Simulation summary

When Co substituting for Al at the Σ3 (112)[1-10] symmetric tilt grain boundary in CsCl-type RuAl (2.29 solute atoms per nm²) is calculated with PBEsol + Landauer transport (remark: the same calculation in r2SCAN missed its lab check on pure metals' clean boundaries; what a magnetic solute adds depends strongly on the functional; the functionals differ on the solute's moment; may not be converged), the RA_↑ is 1.95 fΩ m² and the RA_↓ is 2.29 fΩ m².
When the Mn-doped Σ13 (431)[-111] symmetric tilt GB in fcc Cu (substituting for Cu, 3.07 solute atoms per nm²) is calculated with PBEsol + Landauer transport (remark: the same calculation in r2SCAN missed its lab check on pure metals' clean boundaries; the functionals differ widely on the added resistance; what a magnetic solute adds depends strongly on the functional; may not be converged), the RA_↑ is 0.330 fΩ m² and the RA_↓ is 0.579 fΩ m².